{"formula": "CaNi2In2", "sg": "C2/m, No. 12", "xc": "LDA", "density of states within about 0.2 eV of the Fermi level [states/eV per atom]": 0.639}
{"formula": "Ca3Pd2As4(110) surface", "sg": "C2/m, No. 12", "case": "8.1 Å film", "xc": "rMS-RPBEl", "density of states within about 0.2 eV of the Fermi level [states/eV per atom]": 0.360}
{"formula": "AuAl(110) surface", "sg": "P4/nmm, No. 129", "case": "10.0 Å film", "xc": "rMS-RPBEl", "density of states within about 0.2 eV of the Fermi level [states/eV per atom]": 0.241}
{"formula": "BaUTe4(100) surface", "sg": "C2/m, No. 12", "case": "6.1 Å film", "xc": "r2SCAN", "density of states within about 0.2 eV of the Fermi level [states/eV per atom]": 0.303, "spin polarisation near the Fermi level [%]": 65.09, "largest spin moment on one atom [μB]": 2.423}
{"formula": "Pd5Zn2Si(100) surface", "sg": "Pbam, No. 55", "case": "8.1 Å film", "xc": "HSE06", "density of states within about 0.2 eV of the Fermi level [states/eV per atom]": 0.297}
{"formula": "Cs2TlMnCl6(110) surface", "sg": "Fm-3m, No. 225", "case": "14.9 Å film", "xc": "PBEsol", "density of states within about 0.2 eV of the Fermi level [states/eV per atom]": 0.193, "spin polarisation near the Fermi level [%]": 100, "largest spin moment on one atom [μB]": 3.962}
{"formula": "Sr2Pd3", "sg": "Cmce, No. 64", "xc": "TM", "density of states within about 0.2 eV of the Fermi level [states/eV per atom]": 0.288}
{"formula": "ScPd5Zn4(110) surface", "sg": "P4/mmm, No. 123", "case": "6.7 Å film", "xc": "r2SCAN", "density of states within about 0.2 eV of the Fermi level [states/eV per atom]": 0.348}
{"formula": "Hf8Sn(110) surface", "sg": "I4/mmm, No. 139", "case": "13.4 Å film", "xc": "PBEsol", "density of states within about 0.2 eV of the Fermi level [states/eV per atom]": 1.466}
{"formula": "Zr4Sn2CN(11-20) surface", "sg": "P-3m1, No. 164", "case": "6.6 Å film", "xc": "PBEsol", "density of states within about 0.2 eV of the Fermi level [states/eV per atom]": 0.675}
{"formula": "Cr2NiB2(010) surface", "sg": "Immm, No. 71", "case": "10.8 Å film", "xc": "r2SCAN", "density of states within about 0.2 eV of the Fermi level [states/eV per atom]": 0.619}
{"formula": "TiRuRhAl(110) surface", "sg": "F-43m, No. 216", "case": "6.4 Å film", "xc": "optB88-vdW", "density of states within about 0.2 eV of the Fermi level [states/eV per atom]": 0.665}
{"formula": "SrNi2P2(100) surface", "sg": "I4/mmm, No. 139", "case": "11.7 Å film", "xc": "HSE06", "density of states within about 0.2 eV of the Fermi level [states/eV per atom]": 0.427}
{"formula": "U2RhC2", "sg": "I4/mmm", "case": "(001) surface, 18.5 Å film", "xc": "PBEsol+SOC", "remark": "doubtful", "density of states within about 0.2 eV of the Fermi level [states/eV per atom]": 2.066, "largest spin moment on one atom [μB]": 1.011, "largest orbital moment on one atom, in size [μB]": 1.166}
{"formula": "Ta3Nb5", "sg": "P4/mmm", "case": "(110) surface, 11.6 Å film", "xc": "r2SCAN", "density of states within about 0.2 eV of the Fermi level [states/eV per atom]": 1.349}
{"formula": "In5N3P2", "sg": "R3m, No. 160", "xc": "LDA", "density of states within about 0.2 eV of the Fermi level [states/eV per atom]": 0.075}